Computed values

At the transition-state theory on r2SCAN+rVV10 level, HfCl4 adsorbed on a full inhibitor layer of butylsilane (bound by SiH3(nBu) → SiC4H11* + ½ H2; 4.7 per nm²) on W (110), bare (10 Pa gas pressure, 1.48 nm² cell) (remark: not checked against measurements; with estimated vibrations) shows a log10 θeq of the intact molecule at 250 °C, neglecting reactions of -10.0.
At the transition-state theory on HSE06-D3(BJ)//r2SCAN+rVV10 level, HfCl4 adsorbed on a full inhibitor layer of aniline (bound by aniline → C6H6N* + H*; 1.7 per nm²), less one molecule per cell, on bare amorphous HfO2 (1.19 nm² cell, gas at 10 Pa) (remark: not checked against measurements; one patch of a glass that a learned potential made; the reference layer relaxed to a lower form; with estimated vibrations) shows a log10 θeq of the intact molecule at 250 °C, neglecting reactions of 0.0.
According to transition-state theory on rev-vdW-DF2//r2SCAN+rVV10, bis(N,N'-diisopropylacetamidinato)manganese adsorbed on model SiOCH: methylated a-SiO2, 2.8 Si-CH3 nm⁻², 1.4 OH nm⁻² (10 Pa gas pressure, 1.45 nm² cell) (remark: not checked against measurements; one patch of a glass that a learned potential made; the slab may have a lower form) has a log10 θeq of the intact molecule at 250 °C, neglecting reactions of -6.9.
According to transition-state theory on rev-vdW-DF2//r2SCAN+rVV10, SiH3(NSi2H6) adsorbed on a full inhibitor layer of aniline (bound by aniline → C6H6N* + ½ H2; 4.5 per nm²) on clean TiN(100) surface (10 Pa gas pressure, 1.78 nm² cell) (remark: not checked against measurements; its electronic state is in doubt; with estimated vibrations) has a log10 θeq of the intact molecule at 250 °C, neglecting reactions of -9.9.
At the transition-state theory on rev-vdW-DF2//r2SCAN+rVV10 level, hydridodimethylaluminium adsorbed on a full inhibitor layer of aniline (bound by aniline → C6H6N* + ½ H2; 5.4 per nm²) on Cu (111), bare (10 Pa gas pressure, 1.48 nm² cell) (remark: not checked against measurements; with estimated vibrations) shows a log10 θeq of the intact molecule at 250 °C, neglecting reactions of -9.0.